Computed values

TiTa4Mo (C2/m, monoclinic), +1.5% uniaxial strain along [100] / DFT-PBEsol / lowest optical phonon frequency at Γ (imaginary shown as negative) 101.3 cm-1
In3AuP4 (I-42m) / DFT-HSE06 / lowest optical phonon frequency at Γ (imaginary shown as negative) 54.93 cm-1
Sr2Bi2O7 (Imma) / DFT-r2SCAN / lowest optical phonon frequency at Γ (imaginary shown as negative) 57.54 cm-1
Th3P4-type Ti3N4 / PET-OMat-S (machine-learned potential) / lowest optical phonon frequency at Γ (imaginary shown as negative) 119.3 cm-1